Calculated properties

Calculations on a phosphorus-for-lead substitution (PPb) in tetragonal lead titanium oxide (space group P4mm, tetragonal) with r2SCAN with HSE06 band edges (remark: the host's gap is unsure; this method missed its lab check) yield a trap level E_t − E_v (3+/+) of 1.36 eV and a trap depth E_c − E_t (3+/+) of 1.69 eV. Calculations on the tellurium–vacancy complex (TeSi–VSi) in Si (silicon) (spin-polarized, total moment 1 μB at charge state +1 and 2 μB at charge state 0) with HISS (remark: the spin is unsure; this method missed its lab check) yield a trap level E_t − E_v (+/0) of 0.68 eV and a trap depth E_c − E_t (+/0) of 0.74 eV. Calculations on W on an outer site of N in free-standing monolayer WSi2N4 with r2SCAN+rVV10 (remark: such values missed their lab check) yield a trap level E_t − E_v (0/-) of 1.45 eV, a trap depth E_c − E_t (0/-) of 0.79 eV and a Fermi-level position of the 0/-1 charge-state transition, with the vacuum level as zero of -3.77 eV. Calculations on Hg on Hf's site in monoclinic HfO2 (space group P21/c) (net spin 0 μB at charge +2 and 1 μB at charge +1) with HSE06 yield a trap level E_t − E_v (2+/+) of 0.91 eV and a trap depth E_c − E_t (2+/+) of 4.81 eV. Calculations on interstitial Ga in wurtzite GaN (space group P63mc) (in its lowest form at each charge) with HSE06 (remark: not checked against measurements) yield a trap level E_t − E_v (3+/2+) of 1.93 eV, a pressure coefficient of the (+3/+2) transition level relative to the valence band maximum of 18 meV/GPa and a linear pressure coefficient of E_CBM − ε(+3/+2) of 20 meV/GPa. With HSE06, we obtain for interstitial Ta in wurtzite AlN (space group P63mc) (remark: a lower state may be missing; the guest may have taken a host atom's site; spin-orbit coupling matters here, and is left out; less sure for a partly filled d or f shell; the host's gap may be too narrow; this method missed its lab check) a trap level E_t − E_v (4+/3+) of 1.72 eV and a trap depth E_c − E_t (4+/3+) of 3.88 eV. Calculations on a carbon interstitial defect (C_{i}) in low quartz (silicon dioxide) with HSE06 (remark: a lower state may be missing; the host's gap may be too narrow; this method missed its lab check) yield a trap level E_t − E_v (2+/0) of 2.82 eV, a trap depth E_c − E_t (2+/0) of 5.01 eV, a trap level E_t − E_v (0/-) of 5.60 eV, a trap depth E_c − E_t (0/-) of 2.23 eV, a trap level E_t − E_v (-/2-) of 6.87 eV and a trap depth E_c − E_t (-/2-) of 0.95 eV. Calculations on Li adatom on free-standing monolayer InSe with HSE06 (remark: a shallow level, mostly set by the cell's size; depends on the cell's size; such values missed their lab check) yield a trap level E_t − E_v (+/0) of 1.89 eV, a trap depth E_c − E_t (+/0) of 0.38 eV and a Fermi-level position of the +1/0 charge-state transition, with the vacuum level as zero of -4.54 eV. With DD-r2SCAN, we obtain for a sulfur-for-silicon substitution (SSi) in 4H-silicon carbide (space group P63mc, hexagonal) (cubic-like Si lattice site (k), N↑ − N↓ = 0 at charge 0 and 1 at charge -1 (moments in μB), local-minimum but not lowest-energy structure at charge 0) a trap level E_t − E_v (0/-) of 2.96 eV and a trap depth E_c − E_t (0/-) of 0.54 eV. With HSE06, we obtain for W on S's site in free-standing monolayer WS2 (2H) under 2% biaxial compression (remark: the same atoms are lower as another defect; such values missed their lab check) a trap level E_t − E_v (+/0) of 0.91 eV, a trap depth E_c − E_t (+/0) of 1.64 eV, a Fermi-level position of the +1/0 charge-state transition, with the vacuum level as zero of -5.12 eV, a trap level E_t − E_v (0/-) of 2.04 eV, a trap depth E_c − E_t (0/-) of 0.51 eV and a Fermi-level position of the 0/-1 charge-state transition, with the vacuum level as zero of -3.99 eV. Calculations on a titanium interstitial defect (Ti_{i}) in β-silicon nitride (space group P63/m, hexagonal) (spin-polarized, total moment 2 μB at charge state +2 and 3 μB at charge state +1) with HISS (remark: this method missed its lab check) yield a trap level E_t − E_v (2+/+) of 3.37 eV and a trap depth E_c − E_t (2+/+) of 3.25 eV. With DD-RSH-CAM, we obtain for In on Sb's site in orthorhombic Sb2Se3 (space group Pnma) (on the 4c site with 5 Se neighbours at a mean 2.84 Å) (remark: a charge may not be stable; a lower state may be missing) a trap level E_t − E_v (0/2-) of 1.18 eV and a trap depth E_c − E_t (0/2-) of 0.22 eV.